Calculated properties

Crystal & Space group & System & Functional & Remark & Result \\
\hline
single B-for-Ti substitution 3.1 Å under the mixed Si–Ti termination of TiSi(210) & - & lattice constants b < c < a, B shifts off the site in the relaxed structure & RPBE on rescaled rev-vdW-DF2 geometries & the same calculation in rev-vdW-DF2 missed its lab check on pure metals; metastable, as the impurity lies lower away from the site & substitution energy of B for Ti (B referenced to gas-phase BH$_{3}$ minus 3/2 H$_{2}$, Ti to solid Ti) 3.54 eV; segregation energy relative to the equivalent site 5.1 Å below the surface (negative if this site is favored) 0.63 eV \\
zinc-blende CdTe & F-43m & interstitial Si & r2SCAN+rVV10 with HSE06 band edges & a charge may not be stable; a lower state may be missing; the guest may have taken a host atom's site & maximum stable charge state 4 e \\
antipolar orthorhombic (Pbca) Hf$_{0.75}$Zr$_{0.25}$O$_{2}$ doped with 12.5 cat.% La, charge-compensated by oxygen vacancies on 3.12% of the O sites & - & zero stress, one Hf$_{21}$Zr$_{7}$La$_{4}$O$_{62}$ special quasirandom structure (SQS) & DFT-LDA & not checked against measurements & relative energy with respect to the ferroelectric Pca2_1 phase -5.7 meV per formula unit \\
hydrogen-terminated silicon (111) surface (one H per topmost atom) after replacing 0.9 hydrogen atoms per square nanometer with iodine & - & recoil ejection of I from the surface, momentum imparted along the outward normal to the topmost atom, I, held to the surface by 1 I-Si bond, 1.15 nm² surface cell at 0 K & r2SCAN molecular dynamics & not checked against measurements & estimated outward kinetic energy E$_{k}$ retained by the iodine atom after ejection by a recoil of 4.247 eV 0.19 eV; estimated outward kinetic energy E$_{k}$ retained by the iodine atom after ejection by a recoil of 4.641 eV 0.68 eV \\
the reaction SiHCl3* → SiHCl2* + Cl* on Si-terminated tetragonal MoSi2(112) precovered with 2.4 (CH3)3CN per nm² & - & 1.65 nm² cell & harmonic transition-state theory on rev-vdW-DF2 & this method missed its lab check on clean surfaces' barriers; the barrier may be too low, as DFT didn't follow the whole path & log10(k$_{f}$/s⁻¹) at 200 °C -4.8; log10(k$_{f}$/s⁻¹) at 300 °C -1.9; log10(k$_{f}$/s⁻¹) at 400 °C 0.1; log10 of the reactive sticking probability at 300 °C, assuming no blocking by the layer -15.0 \\
pristine Ag(111) & - & ordered monolayer of the phosphonic acid C2H7O3P (R-PO(OH)2 → RPO3H* + ½ H2, R = ethyl), 2-molecule cell, 3.97 molecules/nm² & optB88-vdW on rev-vdW-DF2 geometries & this kind of calculation missed its lab check; such changes were mostly too negative; noisy by about 0.05 eV & Φ$_{coated}$ − Φ$_{uncoated}$ -0.62 eV \\
fluorine-terminated m-ZrO$_{2}$($\bar{1}$11) with a F surface density of 18.0 nm⁻² & - & reaction ZrH2* + F* + H2(g) → ZrH3* + HF(g) at a top Zr atom (originally bonded to 6 F; already out on the surface, 6.4 Å from its lattice site), reconstructed surface, 1.33 nm² cell & HSE06-D3(BJ)//r2SCAN+rVV10 & not checked against measurements; includes a rearrangement of the surface; the surface has many rebuilt forms, and lower ones may exist; the surface is metastable, as it has a lower form & reaction energy ΔE for taking up the ligand 1.39 eV \\
single Sn adatom at a densely packed step edge of Rh(100) & - & - & transition-state theory on RPBE with PBEsol's prefactor & the same calculation in r2SCAN+rVV10 missed its lab check on barriers & intralayer hop rate per path on the terrace, 25 °C 48 s⁻¹; intralayer hop rate per path on the terrace, 100 °C 7000 s⁻¹; intralayer hop rate per path on the terrace, 250 °C 2e+06 s⁻¹; intralayer hop rate per path on the terrace, 400 °C 4.7e+07 s⁻¹ \\
amorphous Si$_{40}$C$_{44}$H$_{60}$ (SiC:H, [H] = 42 at.%) & - & reaction Si-C + CH3OH → Si-OCH3 + H-C of one molecule with one Si-C bond, single Si–C bond (1.91 Å) selected for a low-lying transition state, with the Si under attack coordinated by 1 H + 3 C and the leaving C coordinated by 1 H + 3 Si, angles to the bond 101°, 103° and 131° & r2SCAN+rVV10 & barely checked against measurements; the glass is a bond-switching model; probably about 0.2 eV too low, to judge by coupled cluster on molecules & saddle-point energy (isolated molecule + pristine glass taken as zero) 1.31 eV; transition-state energy above the molecule's lowest state beside the bond 1.08 eV \\
amorphous multicomponent oxide with In, Ga and Zn cations in a mole ratio of 1:2:1 & - & O atom (bonded to 2 Ga and 1 Zn at 1.85 to 1.91 Å), pristine, quenched model 6 & LAK on r2SCAN geometries & such values missed their lab check; a learned potential made the glass & ¹⁷O NMR quadrupolar coupling parameter C_Q 4.49 MHz \\
MoO2Cl2 adsorbed on Mo(321) precovered with 5.4 Si per nm² & - & 1.11 nm² cell & optB88-vdW//rev-vdW-DF2 & the same calculation in rev-vdW-DF2 missed its lab check on clean surfaces; it may split as it lands & adsorption energy E$_{ads}$ (negative = bound) -3.88 eV \\
polar Pca2₁ Hf$_{0.5}$Zr$_{0.5}$O$_{2}$ with cation-site fractions of 3.12% Ga and 3.12% P & - & zero stress, one Hf$_{15}$Zr$_{15}$GaPO$_{64}$ special quasirandom structure (SQS) & r2SCAN+rVV10 & - & volume per cation site 33.56 Å³; mean polar shift of the anions from ideal fluorite positions 0.242 Å \\
first transition state (TS1) in the aqueous reaction of F⁻ with SiH$_{2}$(GeH$_{3}$)-GeH$_{3}$ (SiGe model cluster, Si-Ge scission) & - & 4 further explicit waters, etchant at 1 mol/L, associative path; at this point: Si-F forms & ωB97M-V/SMD//B3LYP-D4 & - & WBI of the Si–Ge bond to the leaving group 0.88; q$_{IAO}$(central Si) 0.46 e; leaving Ge atom charge (IAO) 0.10 e; Si-F WBO (bond being formed) 0.16 \\
In-Ga-O in the amorphous phase (In:Ga at. ratio 2:1) & - & O atom (bonded to 2 In and 1 Ga; 3.13 Å from the defect) at an O vacancy (charge +2; the missing O was bonded to 2 In and 2 Ga; nearest metals In at 2.1 Å, Ga at 2.2 Å, In at 2.2 Å, Ga at 2.5 Å and Ga at 3.7 Å) & HSE06 on r2SCAN geometries & such values missed their lab check; a learned potential made the glass & ¹⁷O NMR quadrupolar coupling parameter C_Q 5.91 MHz \\
CH$_{3}$CHCH$_{2}$ adsorbed on the Al(CH$_{3}$)-precovered (5.9 nm⁻²), Al/Rh-terminated RhAl(110) surface & - & 1.01 nm² surface supercell & optB88-vdW//rev-vdW-DF2 & the same calculation in rev-vdW-DF2 missed its lab check on clean surfaces; it binds differently on the clean surface & change in adsorption energy relative to the clean surface (positive = weaker binding) 0.70 eV \\
ZrN & Fm$\bar{3}$m, No. 225 & freestanding nanowire (growth direction [100], diameter 1.03 nm), 32 atoms/cell, cell formula Zr$_{16}$N$_{16}$ & r2SCAN meta-GGA & - & average relaxation-induced bond strain with respect to the ideal as-cut geometry -1.0 %; maximum transverse internuclear separation d$_{max}$ in the wire 9.4 Å \\
monolayer of MoS2, then modified (added Cl: 8.6 per nm²) & - & recoil ejection of MoCl5 from the surface, kick along the outward normal to the group MoCl5 as a whole, which has 1 Mo-S bond to the surface and whose Mo lies 1.66 Å below the highest atom, 1.40 nm² cell at 0 K, one trajectory after a recoil of 1.24 eV & r2SCAN molecular dynamics & - & peak restoring force F$_{max}$ on MoCl$_{5}$ 1.10 eV/Å; vertical displacement of MoCl$_{5}$ at maximum force 0.470 Å; ejection angle from the surface normal as the MoCl$_{5}$ clears the surface 8 °; tangential translational energy of the MoCl$_{5}$ fragment as it breaks free of the surface 0.00 eV; internal kinetic energy E$_{kin}$,int of MoCl$_{5}$ on clearing the surface 0.10 eV; slab kinetic energy as MoCl$_{5}$ clears the surface 0.13 eV \\
zircon-type ZrSiO$_{4}$ & - & pair made of a vacant silicon site and a vacant oxygen site, charge -3, spin 1/2, about Cs symmetry, nucleus: O with 2 Zr at 1.92 to 2.00 Å, 4.57 Å from the atom with the most spin & HSE06 hybrid DFT & - & ¹⁷O principal hyperfine coupling constant (smallest in magnitude) 0.09 MHz; principal component of A(¹⁷O) with the second-largest magnitude 0.36 MHz; ¹⁷O A-tensor eigenvalue of largest magnitude -7.19 MHz; core-polarization contribution to the ¹⁷O isotropic hyperfine coupling constant 1.69 MHz \\
SiCl$_{4}$* on CsCl-structured RuSi(110), Ru/Si-terminated, precovered with 12.3 F nm⁻² & - & 0.97 nm² surface supercell & rev-vdW-DF2 & this method missed its lab check on clean surfaces; the surface itself rearranges; the layer rearranges into a lower form than its reference; an adsorbed state may be short-lived; the layer has a lower arrangement that the search missed; may include a further rebuilding of the surface & adsorption energy E$_{ads}$ (negative = bound) -0.34 eV; change in adsorption energy relative to the clean surface (positive = weaker binding) 0.08 eV \\
Cu2Al3 & P-3m1 & free-standing 0.56 nm diameter [2-1-10] nanowire, 7 atoms per repeat, as Al4Cu3 & r2SCAN meta-GGA & - & N(E$_{F}$) 0.314 states/(eV atom) \\
ZnO & P6$_{3}$mc, No. 186 & B4 structure, stretched in the [2$\bar{1}$$\bar{1}$0] direction, other stresses relaxed to a constant 2 GPa hydrostatic tension, stress and strain as increments from the hydrostatic state & r2SCAN meta-GGA & on a k-mesh that may miss the band edges & calculated band gap at 12.5% tensile strain 1.10 eV; calculated band gap at 15% tensile strain 1.11 eV; calculated band gap at 17.5% tensile strain 1.14 eV; calculated band gap at 18.2% tensile strain 1.15 eV; calculated band gap at 20% tensile strain 1.23 eV \\
polar orthorhombic (Pca21) Hf0.5Zr0.5O2 with Se on 1.56% of the anion sites & - & stress-free, one quasi-random Hf16Zr16O63Se cell & r2SCAN+rVV10 & - & mean static dielectric constant at fixed strain 23.6; clamped static relative permittivity along a (long axis) 21.1; clamped static relative permittivity along b 25.3; low-frequency dielectric constant along [001], the polar axis, at constant strain 24.3 \\
baddeleyite-type HfO$_{2}$ & - & pair made of a sulfur dopant on an oxygen site and a magnesium dopant on a hafnium site, charge -2, on the O site with 3 Hf at 2.04 to 2.14 Å, atom: S with 1 Mg at 2.32 Å, 4 Hf at 2.39 to 3.12 Å and 6 O at 2.74 to 2.94 Å, part of the defect & PBEsol ΔSCF on r2SCAN geometries & such values missed their lab check, which had only other elements & S 2p core-level binding energy shift relative to substitutional S on the O site in charge state 0 -0.74 eV \\
sapphire (Al$_{2}$O$_{3}$) & - & pair made of a gallium dopant on an aluminum site and a gallium dopant on an aluminum site, charge +1, spin 1/2, about C1 symmetry, nucleus: Al with 6 O at 1.85 to 1.97 Å, 3.31 Å from the atom with the most spin & r2SCAN on HSE06 geometries & - & Voronoi atomic spin population ρ -0.001 electrons \\
the reaction N2O* → NO* + N* on Ir(111) precovered with 3.1 acac per nm² & - & 1.61 nm² cell, acac: acetylacetonate & harmonic transition-state theory on rev-vdW-DF2 & this method missed its lab check on clean surfaces' barriers; the layer rearranges into a lower form than its reference; the layer has a lower arrangement that the search missed; the barrier may be far too high, as the path may not begin at the reactant's lowest pose; the search may have missed a lower arrangement of the layer & log10(k$_{rev}$/s⁻¹) at 300 °C, per site at unit coverages -1.1 \\
beta-Si$_{3}$N$_{4}$ (10$\bar{1}$0) surface, 4.5 NH$_{2}$/nm² + 4.5 NH/nm² & - & reaction N-H* + HfCl4 → N-HfCl3* + HCl (first ligand exchange), surface cell area 1.32 nm² & ωB97M-V//r2SCAN+rVV10 & r2SCAN+rVV10 missed its lab check on barriers & reaction barrier, largest energy increase from a minimum to a saddle 0.62 eV; barrier of the reverse reaction, largest rise from a local minimum to a saddle point 0.36 eV \\
initially clean Cu(111) surface with O at a coverage of 4.6 × 10¹⁴ cm⁻² & - & recoil ejection of Cu from the surface, θ = 0° kick along the outward normal to Cu, anchored by 9 Cu-Cu and 1 Cu-O bonds, 1.10 Å below the highest atom, 0.66 nm² cell, 0 K & r2SCAN meta-GGA & this method missed its lab check on differences between elements' cohesive energies & energy to remove a neutral Cu atom to infinity without relaxation 5.19 eV \\
pristine Ta(110) & - & ordered monolayer of the thiol C12H10S (R-SH → RS* + ½ H2, R = biphenyl-4-yl), 2-molecule cell, 5.21 molecules/nm² & optB88-vdW on rev-vdW-DF2 geometries & this kind of calculation missed its lab check; such changes were mostly too negative; noisy by about 0.05 eV & Φ$_{coated}$ − Φ$_{uncoated}$ -2.07 eV \\
YAG (Al$_{5}$Y$_{3}$O$_{12}$) & - & iron dopant on an yttrium site & r2SCAN with HSE06 band edges & less sure for a partly filled d or f shell; the host's gap may be too narrow; this method missed its lab check & donor level (1+/0) above E$_{v}$ 0.96 eV; donor level (1+/0) below E$_{c}$ 5.29 eV; acceptor level (0/1-) above E$_{v}$ 3.45 eV; acceptor level (0/1-) below E$_{c}$ 2.80 eV \\
AlP (F-43m) with Cd on 3.12% of the Al sites (7.6×10²⁰ cm⁻³) & - & periodic array of neutral dopants, at the undoped r2SCAN lattice, no spin-orbit coupling & TASK on r2SCAN geometries & not checked against measurements & E$_{VBM}$ − E$_{F}$ (pristine host, rigid bands, equal hole concentration) 0.132 eV; D(E$_{F}$) for rigid bands of the pure host at matched hole density 8.3e+21 per eV per cm³ \\
Si2N2O & Cmc21 & Ni on Si's site, charge -1, spin 3/2, about C1 symmetry, nucleus: Ni with 1 O at 1.78 Å and 3 N at 1.87 to 1.88 Å, part of the defect and with the most spin & DD-PBE0 on HSE06 geometries & transition-metal guests' couplings missed their lab check; the orbital term is left out, and may be large & ⁶¹Ni anisotropic hyperfine interaction constant b (A$_{∥}$ = a + 2b) -9.63 MHz \\
cubic InP & F$\bar{4}$3m, No. 216 & pair made of a phosphorus-on-indium antisite defect and a beryllium dopant on an indium site, charge -1, Cs symmetry, local vibrational mode: the highest of 13 found about its light atoms & r2SCAN meta-GGA & further local modes may be missing; the cell may be too small & ω$_{harm}$ 469 cm-1; vibrational wavenumber in the harmonic approximation using a cell with 64 sites and a single k point 475 cm-1 \\